First-principles data

HSE12 gives calcium zinc silicide (CaZnSi) in No. 194 an electronic density of states near the Fermi level (within about 0.4 eV) of 0.157 states/eV per atom.
GGA-PBEsol predicts that the La2AgP2O(1 1 0) surface in No. 12 (4.0 Å slab) has a computed min. direct gap of 0.582 eV.
GGA-PBEsol predicts that the (0 1 0) surface of Sr-Pt-Zn compound SrPtZn in No. 62 (8.9 Å slab) has a work function Φ of 3.2 eV.
r²SCAN+SOC predicts that niobium zinc silicide (Nb4ZnSi) in No. 124 has an electronic density of states near the Fermi level (within about 0.4 eV) of 0.666 states/eV per atom.
GGA-PBEsol predicts that Ga replacing Al (Ga_Al) in hafnium tantalum aluminum carbide (Hf2Ta2AlC3) in No. 194 (25% Ga-doped) has an electronic density of states near the Fermi level (within about 0.4 eV) of 0.258 states/eV per atom.
PET-OMat-S (machine-learned potential) predicts that Sb replacing Se (Sb_Se) (site 1 of 2) in MgGaAlSe2Te2 in No. 1 (1 in every 10 substituted) has an energy of substitution of 2.1 eV.
r²SCAN predicts that the (0 1 0) surface of titanium boride (Ti3B4) in No. 71 (6.5 Å slab) has a mean nearest-neighbour (NN) spacing of 1.981 Å, a geometric slab thickness excluding atomic radii of 4.897 Å and a closest atom–atom distance of 1.748 Å.
r²SCAN+rVV10 predicts that neutral Pt on the Ni site (Pt_Ni) (site 1 of 3) in platinum nickel oxide (PtNi3O6) in No. 146 (supercell of 40 atoms) has a total spin moment ms of the cell of 0.000 μ_B and a largest single-site spin moment (m_max) of 1.606 μ_B.